Computed values

- RbAg2TlSe2 (C2/m): HSE06 hybrid DFT volume 29 Å^3/atom